formula, space group, theory, mean atomic volume [Å3/atom]
W2MoS9, Cmmm, r2SCAN, 27.6